formula; space group; case; theory; remark; surface energy γ [J/m^2]
cubic Ni3Zr3Sb4(4 1 1) surface; I-43d; without spin polarization; r²SCAN+rVV10; may be polar; 1.67
orthorhombic Y2GeAs(1 3 1) surface; Cmcm; -; r2SCAN meta-GGA; -; 1.05
orthorhombic CoFe2Ge(1 0 0) surface; Pmmn; -; r2SCAN meta-GGA; -; 1.49
cubic Zn3Hf3C(1 0 0) surface; Fd-3m; -; r2SCAN meta-GGA; -; 2.26
tetragonal Cu2RhTi(1 1 1) surface; P4mm; -; r²SCAN+rVV10; -; 2.24
tetragonal Mg16Te8SeS7(1 0 0) surface; I-4; -; r2SCAN meta-GGA; -; 0.49
SrCuP; P63/mmc; (10-13) surface; r2SCAN meta-GGA; -; 0.97
Ni3IrSi4; P21/m; (012) surface, no spin; RPBE; -; 1.37
trigonal Hg5SeS4(11-20) surface; P3m1; -; r²SCAN+rVV10; -; 0.26
rhombohedral Sb2TeSe2(0001) surface; R-3m; -; r²SCAN+rVV10; -; 0.16
tetragonal Fe2GeSi(1 0 3) surface; P4/mmm; without spin polarization; r2SCAN meta-GGA; -; 1.61
Sr2Ni9Sb; Cmmm; (010) surface; r2SCAN meta-GGA; -; 1.19
orthorhombic CuAsTe(2 0 1) surface; Pnma; -; r2SCAN meta-GGA; -; 0.43
monoclinic Sc4O(1 1 -1) surface; P2/m; -; r2SCAN meta-GGA; -; 1.19
tetragonal In3CuSb2Te2(1 1 4) surface; P-4m2; -; r²SCAN+rVV10; -; 0.50
monoclinic Ti12HgPb7O32(0 1 0) surface; Cm; -; r²SCAN+rVV10; -; 1.31
cubic SnCu4Sc(3 1 1) surface; F-43m; -; r2SCAN meta-GGA; -; 1.17
orthorhombic Al2AuTh(0 1 1) surface; Cmcm; -; r2SCAN meta-GGA; -; 1.18
CdNb2O6; Pbcn; (311) surface; r2SCAN meta-GGA; perhaps lowered by a distortion; 0.96
CsCl-type cobalt monoaluminide(2 1 0) surface; -; -; r2SCAN meta-GGA; -; 2.67
hexagonal Pd6SrAs4(20-21) surface; P-6m2; -; r2SCAN meta-GGA; -; 0.71
trigonal Zr6O(10-11) surface; P-31m; -; r2SCAN meta-GGA; -; 2.00
orthorhombic IrZrHf(1 2 0) surface; Fmmm; -; r2SCAN meta-GGA; -; 2.02
tetragonal Co2CeGe2(0 0 1) surface; I4/mmm; -; r2SCAN meta-GGA; -; 1.35